## amorphous SiO2 film surface with an areal OH density of 4.1/nm², reaction O-H* + Ru(EtCp)2 → O-Ru(EtCp)* + EtCpH (Ru(EtCp)2 = bis(ethylcyclopentadienyl)ruthenium) at a full inhibitor layer of bis(dimethylamino)dimethylsilane (bound by SiMe2(NMe2)2 + H* → SiC4H12N* + C2H7N; 2.1 per nm²), less one molecule per cell,, 1.45 nm² cell, gas at 10 Pa
transition-state theory on ωB97M-V//r2SCAN+rVV10 results
remark: not checked against measurements; one patch of a glass that a learned potential made; the reference layer relaxed to a lower form; the slab has a lower form; with estimated vibrations
base-10 logarithm of the per-site net rate in s⁻¹ at 150 °C, assuming no competing reactions: -23.3
base-10 logarithm of the per-site net rate in s⁻¹ at 250 °C, assuming no competing reactions: -18.6
base-10 logarithm of the per-site net rate in s⁻¹ at 350 °C, assuming no competing reactions: -15.4

## amorphous Al2O3 with 7.2 OH per nm², reaction O-H* + AlMe2(OiPr) → O-AlMe(OiPr)* + CH4 (AlMe2(OiPr) = isopropoxodimethylaluminium) at a full inhibitor layer of bis(dimethylamino)dimethylsilane (bound by SiMe2(NMe2)2 + H* → SiC4H12N* + C2H7N; 1.8 per nm²), 1.11 nm² cell, gas at 10 Pa
transition-state theory on optB88-vdW//r2SCAN+rVV10 results
remark: not checked against measurements; one patch of a glass that a learned potential made; the slab has a lower form; with estimated vibrations
base-10 logarithm of the per-site net rate in s⁻¹ at 150 °C, assuming no competing reactions: 1.3
base-10 logarithm of the per-site net rate in s⁻¹ at 250 °C, assuming no competing reactions: 3.5
base-10 logarithm of the per-site net rate in s⁻¹ at 350 °C, assuming no competing reactions: 3.7

## bare W(110), reaction WCl5 → WCl5* (between the inhibitors) at a full inhibitor layer of bis(dimethylamino)dimethylsilane (bound by SiMe2(NMe2)2 → SiC4H12N* + C2H6N*; 1.3 per nm²), 1.48 nm² cell, gas at 10 Pa
transition-state theory on optB88-vdW//r2SCAN+rVV10 results
remark: not checked against measurements; from a constrained structure, not a true saddle; the adsorbed precursor is ionized, so this holds only at about one per cell; the top may be a constrained point on the way into the layer; with estimated vibrations
base-10 logarithm of the per-site net rate in s⁻¹ at 250 °C, assuming no competing reactions: 4.1
base-10 logarithm of the per-site net rate in s⁻¹ at 400 °C, assuming no competing reactions: 4.0
base-10 logarithm of the per-site net rate in s⁻¹ at 550 °C, assuming no competing reactions: 3.9

## bare TiN(100) surface, reaction MoCl5 → MoCl4* + Cl* at a full inhibitor layer of acetylacetone (enol) (bound by Hacac → C5H7O2* + ½ H2; 3.4 per nm²), 1.78 nm² cell, gas at 10 Pa
transition-state theory on optB88-vdW//r2SCAN+rVV10 results
remark: not checked against measurements; a product has no bond to the surface, and might desorb; each molecule is taken to wait as the bound ion; the adsorbed precursor is ionized, so this holds only at about one per cell; the product can fall back, so it assumes a further step that takes 1 s; with estimated vibrations
base-10 logarithm of the per-site net rate in s⁻¹ at 250 °C, assuming no competing reactions: -5.3
base-10 logarithm of the per-site net rate in s⁻¹ at 400 °C, assuming no competing reactions: -4.5
base-10 logarithm of the per-site net rate in s⁻¹ at 550 °C, assuming no competing reactions: -4.7

## β-Si3N4(0001) surface terminated with 6.0 OH nm⁻² and 6.0 NH nm⁻², reaction EtOH → OEt* + H* (by O-H scission, opening one of the surface's Si-N bonds; EtOH = ethanol), 1.50 nm² cell, gas at 10 Pa
transition-state theory on ωB97M-V//r2SCAN+rVV10 results
remark: r2SCAN+rVV10 missed its lab check on sticking probabilities; the product can fall back, so it assumes a further step that takes 1 s; the slab has a lower form; with estimated vibrations
base-10 logarithm of the per-site net rate in s⁻¹ at 150 °C, assuming no competing reactions: -19.3
base-10 logarithm of the per-site net rate in s⁻¹ at 250 °C, assuming no competing reactions: -16.4
base-10 logarithm of the per-site net rate in s⁻¹ at 350 °C, assuming no competing reactions: -15.8
base-10 logarithm of the per-site net rate in s⁻¹ at 450 °C, assuming no competing reactions: -15.4

## bare ruthenium(0001), reaction Hf(NEtMe)4 → Hf(NEtMe)3* + NEtMe* (Hf(NEtMe)4 = tetrakis(ethylmethylamido)hafnium) at a full inhibitor layer of butanal (bound by butanal → C4H7O* + ½ H2; 3.8 per nm²), less one molecule per cell,, 1.57 nm² cell, gas at 10 Pa
transition-state theory on r2SCAN+rVV10 results
remark: not checked against measurements; the product can fall back, so it assumes a further step that takes 1 s; with estimated vibrations
base-10 logarithm of the per-site net rate in s⁻¹ at 150 °C, assuming no competing reactions: -8.5
base-10 logarithm of the per-site net rate in s⁻¹ at 250 °C, assuming no competing reactions: -8.3
base-10 logarithm of the per-site net rate in s⁻¹ at 350 °C, assuming no competing reactions: -8.9

## amorphous HfO2 film surface with an areal OH density of 6.7/nm², reaction [C4H10N]* + HfCl4 → Cl* + [C4H10N]HfCl3 at a full inhibitor layer of butylamine (bound by BuNH2 + OH* → C4H10N* + H2O; 4.2 per nm²), 1.19 nm² cell, gas at 10 Pa
transition-state theory on r2SCAN+rVV10 results
remark: not checked against measurements; one patch of a glass that a learned potential made; with estimated vibrations
base-10 logarithm of the per-site net rate in s⁻¹ at 150 °C, assuming no competing reactions: -3.6
base-10 logarithm of the per-site net rate in s⁻¹ at 250 °C, assuming no competing reactions: -3.2
base-10 logarithm of the per-site net rate in s⁻¹ at 350 °C, assuming no competing reactions: -3.0

## bare molybdenum(110), reaction TiCl4 → TiCl2* + Cl* + Cl* (in which further bonds part too), 1.12 nm² cell, gas at 10 Pa
transition-state theory on rev-vdW-DF2//r2SCAN+rVV10 results
remark: this method missed its lab check on sticking probabilities; a higher saddle may lie on the way; an unconfirmed saddle; other bonds change too; the adsorbed molecule has a nearly broken bond; the product can fall back, so it assumes a further step that takes 1 s; the saddle may be that of another motion; with estimated vibrations
base-10 logarithm of the per-site net rate in s⁻¹ at 150 °C, assuming no competing reactions: 1.0
base-10 logarithm of the per-site net rate in s⁻¹ at 250 °C, assuming no competing reactions: 0.7
base-10 logarithm of the per-site net rate in s⁻¹ at 350 °C, assuming no competing reactions: 0.4
base-10 logarithm of the per-site net rate in s⁻¹ at 450 °C, assuming no competing reactions: 0.3

## Cu2O(100) with 5.6 bridging OH/nm² (model of native copper oxide), reaction OH* + BuSH → SBu* + H2O (BuSH = butanethiol), 1.43 nm² cell, gas at 10 Pa
transition-state theory on optB88-vdW//r2SCAN+rVV10 results
remark: r2SCAN+rVV10 missed its lab check on sticking probabilities
base-10 logarithm of the per-site net rate in s⁻¹ at 150 °C, assuming no competing reactions: 1.5
base-10 logarithm of the per-site net rate in s⁻¹ at 250 °C, assuming no competing reactions: 1.0
base-10 logarithm of the per-site net rate in s⁻¹ at 350 °C, assuming no competing reactions: 0.8
base-10 logarithm of the per-site net rate in s⁻¹ at 450 °C, assuming no competing reactions: 0.6

## bare copper(111), reaction Ru(tmm)(CO)3 → Ru(CO)3* + tmm* (Ru(tmm)(CO)3 = tricarbonyl(trimethylenemethane)ruthenium) at a full inhibitor layer of aniline (bound by aniline → C6H6N* + ½ H2; 5.4 per nm²), 1.48 nm² cell, gas at 10 Pa
transition-state theory on optB88-vdW//r2SCAN+rVV10 results
remark: not checked against measurements; a structure isn't fully relaxed; a surface atom is drawn up, over an unknown barrier; from a constrained structure, not a true saddle; its electronic state is in doubt; the final products' energy is unknown; with estimated vibrations
base-10 logarithm of the per-site net rate in s⁻¹ at 150 °C, assuming no competing reactions: -34.4
base-10 logarithm of the per-site net rate in s⁻¹ at 250 °C, assuming no competing reactions: -27.9
base-10 logarithm of the per-site net rate in s⁻¹ at 350 °C, assuming no competing reactions: -23.5